Simulation summary

Formula & Space group & System & Theory & Remark & Result & measured \\
\hline
VTa$_{6}$C$_{7}$ & R-3m, no. 166 & - & LDA (VWN) & - & electronic DOS in a window of about ±0.4 eV centered on the Fermi energy 0.361 states/eV per atom & - \\
Ba2Cu4Zn5 & C2/m & (001) surface, 12.4 Å film & GAM & - & electronic DOS in a window of about ±0.2 eV centered on the Fermi energy 0.482 states/eV per atom & - \\
K2NaScF6 & I4/m & (100) surface, 8.9 Å film & r2SCAN+D3(BJ) & - & E$_{vac}$ − E$_{VBM}$ 7.14 eV & - \\
GaCdZnAgTe$_{4}$ & Pm, no. 6 & - & vdW-DF2 & - & isotropic shear modulus μ (Hill approximation) 10.87 GPa; Young's modulus (Voigt–Reuss–Hill average) 28.99 GPa; maximum zone-centre vibrational frequency of the computational cell 183.3 cm⁻¹; Poisson's ratio (Voigt–Reuss–Hill average) 0.334; aggregate compressional wave velocity V$_{P}$ 2.950 km/s; aggregate shear-wave velocity V$_{S}$ 1.472 km/s & - \\
AlCuZr & P-6m2, no. 187 & neutral vacant Zr site (Va$_{Zr}$) (site 2 of 2), calculated in a cell of 36 atoms & r2SCAN meta-GGA & - & mean outward relaxation of the nearest neighbours around the defect -0.041 Å; largest displacement magnitude among host-lattice atoms 0.168 Å & - \\
AgAuMg$_{2}$Ba & I4mm, no. 107 & (1 0 0) surface, 8.9 Å slab & HSEsol & - & calculated VBM–CBM gap 0.00 eV & - \\
AlAg$_{5}$ & Pmmn, no. 59 & Ge on the Al site (Ge$_{Al}$), 1 in every 4 substituted & r2SCAN meta-GGA & - & ⟨d⟩ from the doped site to its 12 NNs 2.899 Å; volume change per atom 0.670 % & - \\
Ga$_{2}$Co$_{2}$Sr & I4/mmm, no. 139 & (1 0 0) surface, 4.1 Å slab & HSE06 hybrid DFT & - & electronic DOS in a window of about ±0.2 eV centered on the Fermi energy 0.396 states/eV per atom; highest spin magnetic moment among all atomic sites 2.006 μ_B & - \\
Ti$_{3}$PN & Cmcm, no. 63 & - & BEEF-vdW & - & calculated VBM–CBM gap 0.00 eV & - \\
InAgBaP$_{2}$ & C2/m, no. 12 & (0 0 1) surface, 9.1 Å slab & HSE06 hybrid DFT & - & calculated VBM–CBM gap 0.98 eV & - \\
V$_{2}$Bi$_{4}$O$_{11}$ & P-1, no. 2 & - & HSE06 hybrid DFT & - & unit cell dimension a 5.744 Å; lattice parameter b 5.752 Å; c 8.256 Å & - \\
Sn$_{2}$PtSc$_{6}$ & P31m, no. 157 & - & HSE12s & - & electronic DOS in a window of about ±0.4 eV centered on the Fermi energy 0.871 states/eV per atom & - \\
HfPd2Cu & Pmmn & Nb substituting for Hf, 1 in 8 & MS-B86bl & - & electronic DOS in a window of about ±0.4 eV centered on the Fermi energy 0.410 states/eV per atom & - \\
ZrTeS$_{4}$ & C2/m, no. 12 & two-dimensional (2D) nanosheet, 5 layers thick & HSE06+D3 & - & calculated minimum vertical band gap 1.559 eV & - \\
1T-NbSe2 & P-3m1 & Pb substituting for Nb, 25% Pb & r2SCAN+rVV10 & - & electronic DOS in a window of about ±0.4 eV centered on the Fermi energy 0.362 states/eV per atom & - \\
BiSbTe$_{3}$ & P2$_{1}$/m, no. 11 & two-dimensional (2D) nanosheet, 2 layers thick & rev-vdW-DF2 & - & E$_{vac}$ − E$_{VBM}$ 5.12 eV & - \\
Ga$_{3}$PdSc$_{4}$ & Pmm2, no. 25 & Ta on the Sc site (Ta$_{Sc}$) (next to 7 Ga), 1 in every 16 substituted & vdW-DF2 & - & electronic DOS in a window of about ±0.4 eV centered on the Fermi energy 0.835 states/eV per atom & - \\
Al$_{2}$Mg & Fddd, no. 70 & - & r2SCAN meta-GGA & - & unit cell dimension a 5.865 Å; lattice parameter b 5.882 Å; c 24.82 Å & - \\
CuYSe$_{2}$ & P2/m, no. 10 & - & DFT (PBEsol) & doubtful & total (electronic + ionic) dielectric constant 17.7 & - \\
AlZn$_{2}$CaSi & Imm2, no. 44 & - & DFT-LDA & - & electronic DOS in a window of about ±0.2 eV centered on the Fermi energy 0.202 states/eV per atom & - \\
CdI2-type SiS2 & P-3m1 & Ru substituting for Si, 1 in 9 & rVV10 & - & substitution energy 0.77 eV & - \\
In$_{6}$P$_{5}$As & Pmm2, no. 25 & Al on the In site (Al$_{In}$) (site 4 of 4), 1 in every 12 substituted & DFT (PBEsol) & - & substitution energy -0.62 eV & - \\
IrScY & Pnma, no. 62 & - & HSE06 hybrid DFT & - & calculated VBM–CBM gap 0.00 eV & - \\
CeSbTe & P4/nmm, no. 129 & (0 0 1) surface, 9.0 Å slab & SevenNet-0 (machine-learned potential) & - & surface energy σ 0.26 J/m² & - \\
LiI & Fm-3m & (110) surface, 8.4 Å film & r2SCAN+rVV10 & - & electron affinity (EA) 1.84 eV & LiI (Fm-3m): electron affinity = 1.4 eV \\
Zn$_{3}$PdSr$_{4}$ & Pmm2, no. 25 & Al on the Zn site (Al$_{Zn}$) (site 3 of 3), 1 in every 12 substituted & r2SCAN meta-GGA & - & unit cell dimension a 4.540 Å; lattice parameter b 4.546 Å; c 11.81 Å; ⟨d⟩ from the doped site to its 2 NNs 2.652 Å; volume change per atom 0.549 % & - \\
Bi$_{2}$O$_{2}$Se & C2/c, no. 15 & (1 0 0) surface, 8.3 Å slab & vdW-DF2 & - & electron affinity (EA) 2.89 eV & - \\
Ta2RuCo2Ni3 & Amm2 & - & DFT (PBEsol) & - & magnetic moment 0.11 μ_B/atom & - \\
CuPdHfSi$_{2}$ & I-4m2, no. 119 & (1 0 0) surface, 3.8 Å slab & DFT (PBEsol) & - & work function φ 4.39 eV & - \\
ZnCoIr$_{2}$ & I-4m2, no. 119 & - & DFT-LDA & - & electronic DOS in a window of about ±0.2 eV centered on the Fermi energy 0.871 states/eV per atom; average band velocity magnitude at E$_{F}$ 3.035 10⁵ m/s & - \\
CaLiSb & Pnma, no. 62 & Cd on the Li site (Cd$_{Li}$), 1 in every 8 substituted & HSE06 hybrid DFT & doubtful & calculated largest gap near E$_{F}$ 0.408 eV; net μ$_{spin}$ per cell 0.500 μ_B; highest spin magnetic moment among all atomic sites 0.044 μ_B & - \\
Fr2NiH2F2 & Fmmm & - & PET-MAD-S 1.6 (machine-learned potential) & doubtful: it relaxed to a cell whose proportions differ from the given one's by over 8% & cell volume per atom 25.3 Å³ per atom & - \\